gold (111) surface, bare before adsorption, with 20.6 × 10¹⁴ F atoms/cm² adsorbed, surface unit cell of 0.87 nm²
functional: r²SCAN+rVV10
remark: a rebuilt layer, which a real surface needn't reach
mean net atomic charge (Bader) before modification, surface Au that gains 1 added F neighbors: -0.02 e
final-state mean Bader charge of surface gold bonded to 1 added F: 0.28 e
mean Au–Au back-bond length before modification, for back bonds that stay intact, surface Au bonded to 1 of the added F: 2.906 angstrom
average backbond length to Au after the modification for surface Au bound to 1 of the added F (intact backbonds only): 2.884 angstrom

the reaction C2H2* + O* → CHC* + OH* on Ir(100)
functional: rev-vdW-DF2
C-H bond length in the transition state (breaking bond): 1.39 angstrom
length of the forming H-O bond in the transition state: 1.30 angstrom
modulus of the imaginary harmonic frequency of the transition structure on a rigid slab: 1622 cm-1
net QTAIM charge on the adsorbate in the transition state: -0.99 e
ZPVE correction to the forward barrier height: -0.13 eV

gaseous GaMe3(NMe3), name: trimethyl(trimethylamine)gallium
functional: binary-encounter-Bethe (BEB) theory on G0W0 levels//ωB97X-D3(BJ)
remark: not checked against measurements
total electron ionization cross section at 10 eV: 0.328 Å²
total electron ionization cross section at 12 eV: 1.15 Å²
total electron ionization cross section at 15 eV: 3.55 Å²
total electron ionization cross section at 20 eV: 9.09 Å²
total electron ionization cross section at 30 eV: 17.1 Å²
total electron ionization cross section at 50 eV: 23.4 Å²

tetragonal Al3Hf (No. 139), freestanding 1.88-nm-thick (112)-oriented thin film, D022-type, 8 atomic planes
functional: DFT (r2SCAN)
relaxed interlayer distance between layers 1 and 2 from the top: 2.325 angstrom
relaxed interlayer distance between layers 2 and 3 from the top: 2.352 angstrom
relaxed interlayer distance between layers 3 and 4 from the top: 2.349 angstrom

fluorinated monoclinic HfO2(001), with 7.6 bridging F per nm², then modified (O replaced by 2 F: 0.9 per nm²), recoil ejection of HfF from the surface, kick along the outward normal to the group HfF as a whole with ligands that it shared with its neighbours, which has 5 Hf-O, 1 Hf-F and 1 F-Hf bonds to the surface and whose Hf lies 2.23 Å below the highest atom, 1.06 nm² cell at 0 K, one trajectory after a recoil of 27.05 eV, the departing fragment being the kicked atoms with any ligands that hung on them, less any that have broken away
functional: r²SCAN molecular dynamics
Δz(t = 87.99 fs) of the outgoing fragment: 3.54 angstrom
Δz(t = 104.06 fs) of the outgoing fragment: 4.01 angstrom
Δz(t = 124.35 fs) of the outgoing fragment: 4.52 angstrom
Δz(t = 146.35 fs) of the outgoing fragment: 5.03 angstrom
Δz(t = 167.07 fs) of the outgoing fragment: 5.52 angstrom
Δz(t = 191.78 fs) of the outgoing fragment: 6.03 angstrom

Ni-terminated δ-Ni2Si(100) (axes b < a < c) precovered with 5.7 CO per nm² with adsorbed atomic C, 1.05 nm² surface supercell
functional: rev-vdW-DF2
q_Bader(ads): -1.14 e
ΔΦ (after minus before adsorption): -0.07 eV
largest harmonic frequency of the adsorbed species: 719 cm-1

a-InGaZnO4 (6.9 OH/nm²), band of the O-H stretch of weakly hydrogen-bonded OH bonded to Ga and W (one mode per cell) at the reacting site before the step O-H* + O-WF5* → (O)2WF4* + HF (earlier: WF6 binds at O-H and loses F as HF), 1.2 nm² supercell
functional: rev-vdW-DF2
remark: not checked against measurements; one small patch, and a learned potential made the glass
absolute IR intensity A per cell (E-field perpendicular to the surface): 53 km/mol

fluorine interstitial (F_i) in amorphous In2O3, charge: -1, species: fluoride, F neighbors: In 2.30 Å, In 2.33 Å, In 2.35 Å
functional: DFT (r2SCAN)
remark: a learned potential made the glass
maximum harmonic wavenumber ν̃_max of the defect atoms, host held fixed: 305 cm-1
Bader effective charge of that F: -0.82 e

In-Zn-O in the amorphous phase (In:Zn at. ratio 1:3), In atom (bonded to 5 O; 2.91 Å from the defect) at interstitial H (charge +1; as a hydroxyl; nearest metals Zn at 2.3 Å, Zn at 2.5 Å, In at 2.6 Å, In at 2.9 Å and Zn at 2.9 Å)
functional: DFT (r2SCAN)
remark: not checked against measurements; a learned potential made the glass; includes a lasting rearrangement of the glass; without the cell's charged background, about 0.2 eV higher per unit of positive charge; with the core hole its sign may differ
initial-state In 1s core-level shift (CLS) from the mean In binding energy in the defect-free film: -0.16 eV
initial-state In 1s core-level binding energy shift relative to the same atom in the defect-free structure: -0.07 eV

the reaction cyclo[C(CH3)(SiCl)CHCHCHCH]* → cyclo[C(CH3)(Si)CHCHCHCH]* + Cl* on Si-terminated HfSi(210) (axes b < c < a)
functional: optB88-vdW//rev-vdW-DF2
remark: the same calculation in rev-vdW-DF2 missed its lab check
activation energy (Ea) relative to the adsorbed reactant state: 0.24 eV

amorphous In-Ga-Zn-O (In:Ga:Zn = 3:1:1), O atom (bonded to 1 In, 1 Ga and 1 Zn; 2.71 Å from the defect) at interstitial H (charge -1; as H on metal; nearest metals In at 1.7 Å, Ga at 2.4 Å, Ga at 2.9 Å, In at 2.9 Å and In at 3.2 Å)
functional: DFT (r2SCAN)
remark: not checked against measurements; a learned potential made the glass; usually not the lowest form at this charge; without the cell's charged background, about 0.2 eV higher per unit of positive charge; with the core hole its sign may differ
initial-state O 1s core-level shift (CLS) from the mean O binding energy in the defect-free film: -0.09 eV
initial-state O 1s core-level binding energy shift relative to the same atom in the defect-free structure: 0.18 eV

Ru(0001) covered by a quarter monolayer of hcp-hollow O in a (2×2) structure, band of the rock of CH3 bonded to N (mixed with the antisymmetric N-C stretch of CH3 bonded to N; the 3rd highest in wavenumber of 3 such; one mode per cell) at the reacting site after the step Hf(NMe2)4 → Hf(NMe2)3* + NMe2*, 1.0 nm² supercell
functional: DFT (PBEsol)
remark: not checked against measurements; the product may have lower forms
absolute IR intensity A per cell (E-field perpendicular to the surface): 0.1 km/mol

one Br atom on free-standing graphene with a six-atom hole (one ring) whose 6 rim atoms are replaced by O
functional: r²SCAN+rVV10
remark: barely checked against measurements
energy of the deepest site relative to adsorption on the pristine sheet: -0.18 eV

Zn replacing Hf near the interface of an amorphous HfO2 layer on amorphous InGaZnO4, at a depth of 2.6 Å in amorphous HfO2 from interface 2, 6-fold coordinated by O
functional: DFT (r2SCAN)
remark: one site in one model; includes a wider rearrangement of the stack; involves a charge at which the stack's own anions bond to each other; not converged with the cell's size; the same calculation in HSE06 missed its lab check
effective correlation energy U_eff at charge state 0: 0.04 eV

amorphous Ga-Zn oxide (Ga:Zn = 1:5), O atom (bonded to 2 Ga and 1 Zn; 3.03 Å from the defect) at an O vacancy holding two H (charge +2; as one H on metal and a hydroxyl; the missing O was bonded to 1 Ga and 3 Zn; nearest metals Ga at 1.8 Å, Zn at 1.9 Å, Zn at 2.5 Å, Ga at 3.2 Å and Zn at 3.2 Å)
functional: DFT (r2SCAN)
remark: such values missed their lab check; a learned potential made the glass
electric quadrupole coupling constant C_Q of the O-17 nucleus: 4.47 MHz
asymmetry ηQ of the quadrupole coupling tensor: 0.71

regular Hf–O bond near the HfO2/GaAs(110) interface, 1.8 Å into the amorphous HfO2 from interface 1, the upper (110) face of GaAs against HfO2, total charge 0, reaction: Hf-O + H2 → Hf-H + H-O
functional: DFT (r2SCAN)
remark: one path at one site in one model; the reactants have a lower arrangement; not checked against measurements
energy barrier from the initial state to the transition state: 1.03 eV